Sr₆MgAg (space group I4/mmm), (100) surface, 11.4 Å film by BLYP -> work function Φ 0.96 eV
VNi (space group P4/mmm), (110) surface, 7.0 Å film by r²SCAN -> work function Φ 4.44 eV
PdGa₃Sn (space group P2₁/m), (010) surface, 5.8 Å film by HSE06 -> work function Φ 4.41 eV
Sc₂Ge (space group P4/nmm), (001) surface, 22.3 Å film by r2SCAN+rVV10 -> work function Φ 3.10 eV
Heusler NbCo₂Al (space group Fm3̄m), (110) surface, 8.3 Å film by HSE12s (remark: doubtful) -> work function Φ 4.56 eV
LaRhPdSbAs, (100) film, about 9 Å thick (on the ordered crystal's own axes), with Cu for the outermost Rh by r²SCAN -> work function Φ 4.07 eV
Pd₂NiAu (space group P4/mmm), (110) surface, 7.9 Å film by GAM -> work function Φ 4.88 eV
V₈Au (space group I4/mmm), (100) surface, 13.3 Å film by r²SCAN (remark: doubtful: a missing or small moment may come from starting with too little spin, or none) -> work function Φ 3.94 eV
PdNiAuIn2 (space group P3m1), (11-20) surface, 4.3 Å film by HSE06 (remark: doubtful) -> work function Φ 4.32 eV
Co₂Pt₃Ni (space group P3̄m1), (0001) surface, 6.4 Å film by r²SCAN -> work function Φ 4.92 eV
La4N2O, (11-20) film, about 9 Å thick (on the ordered crystal's own axes) by r²SCAN -> work function Φ 2.56 eV
CrIr₄ (space group I4/m), (001) surface, 9.4 Å film by r2SCAN+rVV10 -> work function Φ 5.34 eV
MgAgCu2, (100) film, about 10 Å thick ({110} on the underlying tetragonal axes), with Au for the outermost Ag by r²SCAN -> work function Φ 4.05 eV
CaIr₂Sn₂ (space group P4/nmm), (110) surface, 4.4 Å film by PBEsol -> work function Φ 3.83 eV
MgSc₂Fe (space group P4/mmm), (110) surface, 8.8 Å film by HSEsol -> work function Φ 3.50 eV
YPt₂Pd₃ (space group R3̄m), (0001) surface, 7.0 Å film by PBEsol -> work function Φ 4.29 eV
CaIr₂RhAl₄ (space group R3̄m), (101̄0) surface, 6.1 Å film by r²SCAN -> work function Φ 3.05 eV
NbIr, (101) film, about 9 Å thick, with Mn for the outermost Nb by PBEsol -> work function Φ 4.65 eV
TiNb₅ (space group Cmmm), (100) surface, 9.2 Å film by PBEsol -> work function Φ 4.62 eV
Rb, (001) film, about 11 Å thick by HSE06 (remark: doubtful: this k-mesh is coarse for a metal) -> work function Φ 1.94 eV
MnCu₂Ga (space group Fm3̄m), (110) surface, 4.1 Å film by PBEsol -> work function Φ 4.55 eV
HfCo4Ge6 (space group I-42m), (100) surface, 9.2 Å film by r2SCAN+rVV10 -> work function Φ 4.59 eV
Ni2Si (space group P-62m), (10-10) surface, 11.1 Å film by HSE06 -> work function Φ 4.94 eV; vs experiment: Ni2Si (Pnma): work function = 4.94 eV
AgAl (space group P4/mmm), (100) surface, 4.3 Å film by HSE06 (remark: doubtful) -> work function Φ 4.23 eV